{"compound": "iridium", "space_group": "Fm-3m, cubic", "system": "(5 5 -1) face, unreconstructed (110) vicinal", "method": "r2SCAN+rVV10 on rescaled PBEsol geometries", "remark": "not checked against measurements", "electron work function [eV]": 5.09}
{"compound": "bulk SrF2", "space_group": "Fm-3m", "system": "etch reaction SrF2(s) + 2 CH3OH(g) → Sr(OCH3)2(g) + 2 HF(g)", "method": "RPBE//r2SCAN+rVV10", "remark": "only r2SCAN+rVV10 has a lab check's verdict", "overall reaction energy per removed atom [eV]": 4.75}
{"compound": "initially bare NiSi(010), in the setting Pnma, whose b is the shortest axis, after adsorbing 14.2 O per nm²", "system": "reaction 1/2 O2(g) → O(surface), 1.13 nm² cell", "method": "rev-vdW-DF2//r2SCAN+rVV10", "remark": "not checked against measurements; a rebuilt layer, which a real surface needn't reach; the starting surface has a lower form", "coverage-averaged reaction energy, 0 → this coverage [eV]": -3.91, "average reaction energy from 10.6 per nm² to this coverage [eV]": -3.98}
{"compound": "interstitial Al inside the layer in free-standing monolayer 2H-WS2", "method": "HSE06", "remark": "a further charge may be stable", "stable charge state at midgap Fermi level [e]": 0.00, "q_max (stable charge states) [e]": 0.00, "minimum stable defect charge q_min [e]": -1}
{"compound": "tetragonal germanium dioxide", "system": "germanium-site yttrium, charge +1, spin 1, about C2v symmetry, nucleus: O with 3 Ge at 1.87 to 1.92 Å, 2.55 Å from the atom with the most spin, mean of 4 alike", "method": "PBEsol on HSE06 geometries", "remark": "not a gapped ground state in this method", "a_iso(¹⁷O) [MHz]": -1.04, "¹⁷O anisotropic hfi parameter (A∥ − a)/2 [MHz]": -4.01, "eQV_zz/h at the ¹⁷O nucleus [MHz]": 6.94, "integrated spin magnetization in the atom's Voronoi volume [electrons]": 0.048}
{"compound": "neutral aqueous hydrolysis of SiF3–OSi(OH)3 (a cluster mimicking SiO2) at the Si–O bond", "system": "microsolvated by 6 additional waters, in pure water, associative channel", "method": "ωB97M-V/SMD//B3LYP-D4", "remark": "this method missed its lab check", "relative Gibbs energy of the post-reaction complex (25 °C, separated reactants as zero) [kJ mol⁻¹]": 2.2}
{"compound": "silicon carbide", "space_group": "P63mc, hexagonal", "system": "Cl_C at the C core of the basal-plane 30° Shockley partial dislocation, 4H polytype, Burgers vector 1/3⟨1-100⟩, line along ⟨11-20⟩, glide plane (0001), core structure: glide set, with its core atoms paired along the line, one defect per 12.3 Å of line", "method": "r2SCAN", "d_NN(Cl), bulk, q = +3 [Å]": 2.28, "q_Löwdin(Cl), bulk, defect charge +3 [e]": 0.12}
{"compound": "reaction Ru(CH3)Cp(CO)2* → Ru(cyclo[CCHCHCHCH])(CH3)(CO)2* + H* on Ru(0001) precovered with 7.5 NH per nm²", "system": "simulation cell of 1.59 nm² in the surface plane", "method": "RPBE//rev-vdW-DF2", "remark": "the layer has a lower arrangement that the search missed", "E_a,app (from the gas-phase reactant) [eV]": 1.30, "transition-state energy relative to that on the clean surface, both referenced to the gas phase [eV]": 1.34}
{"compound": "solid Fe(C10H14O2)(CO)3 (C10H14O2 has SMILES CC(=O)OC1=CC(C)(C)CC=C1)", "system": "molecular crystal, space group P-1, 2 formula units per primitive cell", "method": "PBE0-D4//rev-vdW-DF2", "remark": "the same calculation in rev-vdW-DF2 missed its lab check on differences between like compounds; melting and decomposition are ignored; this method overstates metal-organics' vapor pressures, on average over tenfold", "log₁₀[p_vap(25 °C)/Pa]": 1.9, "log₁₀[p_vap(75 °C)/Pa]": 4.0, "log₁₀[p_vap(125 °C)/Pa]": 5.6, "sublimation point at 1 Torr [K]": 304}
{"compound": "Mg/Rh(110) (single adatom)", "method": "transition-state theory on RPBE with PBEsol's prefactor", "remark": "the same calculation in r2SCAN+rVV10 missed its lab check on barriers", "single-path hopping rate in the most favourable direction at 25 °C [s⁻¹]": 3.5e+08, "single-path hopping rate in the most favourable direction at 100 °C [s⁻¹]": 2.1e+09, "single-path hopping rate in the most favourable direction at 250 °C [s⁻¹]": 1.7e+10, "single-path hopping rate in the most favourable direction at 400 °C [s⁻¹]": 5.1e+10}
{"compound": "Si0.5Ge0.5(100), with OH on each dimer's Si and H on its Ge, on alternate sides of the row", "system": "surface Ge atom (bonded to H, Si and Ge, and to Si of the adsorbate; 1.5 Å below the adsorbate-free surface's top heavy atom) beside reacted SiH2I2 (split into H2ISi (on Ge) and I (on Si)), coverage 0.82 per nm²", "method": "HSE06 ΔSCF on r2SCAN+rVV10 geometries", "remark": "its lab check passed, but had no case like this; one random arrangement of the alloy; a 3p hole stands in for the 3d one; other products may be lower", "Ge 3d5/2 binding energy (referenced to the vacuum level of the adsorbate-free surface, calibrated to one measured line) [eV]": 33.71, "germanium 3d5/2 core-electron binding energy shift (ΔCEBE) from the same level in the substrate [eV]": 0.29}
{"compound": "gaseous GeF4(NHMe2)", "system": "name: (dimethylamine)tetrafluorogermanium", "method": "G0W0@ωB97X-D3(BJ)//ωB97X-D3(BJ)", "binding energy of the occupied level numbered 1 from the HOMO, degenerate sets counted once [eV]": 12.4, "binding energy of the occupied level numbered 2 from the HOMO, degenerate sets counted once [eV]": 13.9, "binding energy of the occupied level numbered 3 from the HOMO, degenerate sets counted once [eV]": 14.4, "binding energy of the occupied level numbered 4 from the HOMO, degenerate sets counted once [eV]": 14.5, "binding energy of the occupied level numbered 5 from the HOMO, degenerate sets counted once [eV]": 14.8, "binding energy of the occupied level numbered 6 from the HOMO, degenerate sets counted once [eV]": 14.9}
{"compound": "intact O site in the near-interface region of HfO2 on Si(001)", "system": "0.3 Å into the amorphous HfO2 from interface 1, the upper (001) face of Si against HfO2, total charge +1, reaction: H in a bond of the channel → H on the interface's O", "method": "HSE06", "remark": "one path at one site in one model; more than one step, with one saddle converged; not checked against measurements", "ΔE‡ (forward) [eV]": 1.83, "E_TS − E_FS [eV]": 1.24}
{"compound": "beta-Ga2O3", "space_group": "C2/m", "system": "Li on Ga's site next to Sn on Ga's site, charge +1, spin 1, on the Ga site with 4 O at a mean 1.84 Å and the Ga site with 6 O at a mean 2.00 Å, about Cs symmetry, nucleus: O with 3 Ga at 1.85 to 1.96 Å, 2.51 Å from the atom with the most spin, mean of 2 alike", "method": "HSE06", "¹⁷O principal hyperfine coupling constant (smallest in magnitude) [MHz]": -4.97, "¹⁷O principal hyperfine coupling constant (middle by magnitude) [MHz]": -5.09, "¹⁷O HFC principal value A_ii (greatest in magnitude) [MHz]": -35.5, "core-polarization contribution to the ¹⁷O isotropic hyperfine coupling constant [MHz]": 8.54}
{"compound": "the reaction SiH3N(CH3)2* → N(CH3)2* + SiH3* on Si-terminated NbSi2(10-12) precovered with 16.9 Nb per nm²", "system": "1.53 nm² cell", "method": "harmonic transition-state theory on optB88-vdW//rev-vdW-DF2", "remark": "the same calculation in rev-vdW-DF2 missed its lab check on clean surfaces' barriers; the surface itself rearranges; the layer rearranges into a lower form than its reference; an adsorbed state may be short-lived; it may split as it lands; counts from the reactant's rearranged layer; the layer is metastable; only an estimate, as no saddle converged; may be too fast, as any rise to the separated fragments isn't counted", "decadic logarithm of the forward rate coefficient in s⁻¹ at 200 °C": 12.0, "decadic logarithm of the forward rate coefficient in s⁻¹ at 300 °C": 12.1, "decadic logarithm of the forward rate coefficient in s⁻¹ at 400 °C": 12.2}
{"compound": "6-atom Al cluster on bare C54-TiSi2(001)", "system": "lowest in energy among the flat-lying isomers", "method": "r2SCAN+rVV10", "remark": "the thin slab distorts; the surface is metastable, as it has a lower form", "min. d(Al–Al), intracluster [Å]": 2.63, "nearest-neighbor distance to a surface Si atom [Å]": 2.50, "m_s of the cluster (Hirshfeld, net) [μB]": 0.0, "adhesion energy of the cluster to the support, without cluster relaxation energy (positive = attractive) [eV]": 13.09}
{"compound": "Ge(110) with one F on each top Ge atom", "system": "etch step H(g) → H (on its neighbour Ge), with the surface's Ge-Ge parted (the first reaction of H• near the Ge-Ge chain bond of (*Ge)(*GeF)2GeF), lateral cell area of 1.36 nm²", "method": "HSE06-D3(BJ)//r2SCAN+rVV10", "remark": "not checked against measurements", "energy of the product relative to the separated reactants [eV]": -1.19}
{"compound": "one Sc atom on a free-standing octahedral (1T) TiS2 monolayer missing one S atom from the upper face and a nearest S atom from the lower face", "method": "HSE06+rVV10 on r2SCAN+rVV10 geometries", "remark": "the same calculation in r2SCAN+rVV10 missed its lab check; the empty opening is metastable; at its deepest site the atom has taken the place of one Ti, which it pushed off", "E_b at the lowest-energy site, relative to the free atom (positive = bound) [eV]": 5.46, "most favorable site energy, adatom on the perfect sheet as reference [eV]": 0.02}
{"compound": "Si at the Ta-terminated Cu(111)/B1-TaN(111) coincidence interface", "system": "A = 0.72 nm² per solute, coincidence lattice of 13:9 surface meshes, azimuthal rotation 13.9°, TaN strained by -2.3% and -2.3%", "method": "PBEsol", "remark": "the same calculation in r2SCAN missed its lab check; an idealized interface, with no sites tried inside the TaN; the partner has distorted; the conductor would break within itself first", "solute-induced change in the work of separation per solute atom in the Rice-Wang model, solute on the TaN side after fracture (negative = embrittling) [eV]": 0.25}
{"compound": "amorphous InZnO_x (In/Zn = 2/1)", "system": "O atom (bonded to 3 In and 1 Zn at 2.10 to 2.20 Å), sample 3, generated by quenching, no defect introduced", "method": "r2SCAN with semicore states", "remark": "such values missed their lab check; a learned potential made the glass", "C_Q(¹⁷O) [MHz]": -2.62}
{"compound": "magnesium and zirconium co-doped AlN, hexagonal BN-like polymorph with planarity enforced, 16.7% and 16.7% of cation sites respectively", "system": "epitaxially strained to the (0001) plane of the wurtzite phase at -3% biaxial strain, single Al32Mg8Zr8N48 SQS", "method": "r2SCAN", "remark": "not checked against measurements", "total energy difference with respect to the wurtzite-phase film [meV per formula unit]": 478.4}
{"compound": "copper dialuminide", "space_group": "I4/mcm, tetragonal", "system": "Si_Cu + C_i defect complex, θ-phase, 96 lattice sites per supercell, pair distance 5.62 Å, sharing no host neighbours, C sitting next to 4 Al atoms", "method": "r2SCAN", "remark": "not checked against measurements; the lone Si has another site of nearly the same energy; may not be converged with the k-mesh", "E_bind (> 0 attractive, < 0 repulsive) [eV]": 0.000}
{"compound": "Cl-covered Si(100)-p(2×1) with all dimers doubly occupied (one Cl per dimer Si)", "system": "C atom (in C4H11N; bonded to 3 H and C; one of 3 alike) of reacted tBuNH2 (bonded to the surface, from which Cl came loose), adsorbed at an areal density of 0.85/nm²", "method": "PBEsol ΔSCF on r2SCAN+rVV10 geometries", "remark": "other products may be lower", "C 1s binding energy (referenced to the vacuum level of the adsorbate-free surface, calibrated to one measured line) [eV]": 290.24}
{"compound": "SiOCH3 adsorbed on Si-terminated ZrSi2(021) (axes c < a < b)", "method": "r2SCAN+rVV10//rev-vdW-DF2", "remark": "the same calculation in rev-vdW-DF2 missed its lab check", "formation energy w.r.t. CH4(g) + H2O(g) + SiH4(g) + H2(g) [eV]": -0.50}
{"compound": "wurtzite gallium nitride", "system": "vacancy–indium defect pair (V_N–In_Ga), charge +3, atom: In with 3 N at 2.05 to 2.07 Å, part of the defect", "method": "r2SCAN", "In Bader charge q (ground state) [e]": 1.40}
{"compound": "Cu in bcc W at the Σ = 3 symmetric tilt boundary, GB plane (112), rotation axis [1-10]", "system": "lowest-energy site, one solute atom per 0.74 nm²", "method": "r2SCAN", "minimum Cu-W distance from the solute [Å]": 2.69, "Bader charge on the Cu solute atom [e]": -0.30, "Voronoi volume V_V of solute Cu [Å³]": 15.9}
{"compound": "(101) surface of α-cristobalite SiO2 with 4.9 Q³ silanols/nm²", "system": "band of the C-H stretch of CH bonded to two C and Ru (5 modes per cell) at the reacting site before the step O-Ru(C5H5)* + H2O + H2O → O-Ru(OH)* + CpH + H2O (earlier: RuCp2 binds at O-H and loses Cp as CpH), lateral cell size 1.6 nm²", "method": "r2SCAN+rVV10", "remark": "not checked against measurements", "per-cell infrared absorption intensity for light polarized normal to the surface [km/mol]": 2.8}
{"compound": "aqueous [WOF(OH)3]⁻", "system": "trigonal bipyramidal, doublet", "method": "B3LYP-D4/C-PCM with 12 explicit outer waters", "mean W–F bond distance [Å]": 1.998, "average W–O(oxo) bond length [Å]": 1.726, "mean W–O(hydroxido) bond length [Å]": 1.982, "number of hydrogen bonds donated to outer-sphere water molecules": 3, "number of H-bonds accepted from outer-shell waters": 7}
{"compound": "molybdenum", "space_group": "Im-3m, cubic", "system": "ordered V-for-Mo substitution (1 per 16 Mo sites), charge-neutral Mo15V cell with Pm-3m symmetry, uniaxial tensile loading along [100], all other stress components relaxed to zero", "method": "PBEsol", "true stress at 1% elongation [GPa]": 3.90, "true stress at 2.5% elongation [GPa]": 9.29, "true stress at 5% elongation [GPa]": 17.2, "true stress at 7.5% elongation [GPa]": 24.0, "true stress at 10% elongation [GPa]": 28.4, "true stress at 11.2% elongation [GPa]": 29.5}
{"compound": "β-silicon nitride", "space_group": "P63/m, hexagonal", "system": "silicon-site cadmium, charge -1, spin 1/2, about Cs symmetry, nucleus: N with 3 Si at 1.74 to 1.77 Å, 2.87 Å from the atom with the most spin, mean of 2 alike", "method": "DD-PBE0 on HSE06 geometries", "a_iso(¹⁴N) [MHz]": 4.38, "axial part b of the ¹⁴N hyperfine interaction (A∥ = a_iso + 2b) [MHz]": 3.71, "quadrupolar coupling constant C_Q for nitrogen-14 [MHz]": -1.71, "integrated spin magnetization in the atom's Voronoi volume [electrons]": 0.063}
{"compound": "V_Ta migration along the (11-22) twin boundary of WC-structure TaN", "method": "r2SCAN", "remark": "not checked against measurements; the defect probably lies lower away from the boundary", "migration barrier along [1-100] [eV]": 1.92, "migration barrier along [11-2-3] [eV]": 1.73, "lowest-direction migration energy relative to bulk [eV]": -0.33, "migration barrier in the easiest direction minus the bulk's, plus the segregation energy [eV]": -1.70}
{"compound": "titanium trialuminide", "space_group": "I4/mmm, tetragonal", "system": "isolated [110] nanowire with a diameter of 0.47 nm, made, D022, Al4Ti2 per repeat unit, i.e. 6 atoms", "method": "RPBE on rescaled r2SCAN geometries", "remark": "this method missed its lab check on elements' work functions; partly reconstructed from the ideal cut; counted from a Fermi level inside its gap", "work function [eV]": 3.94}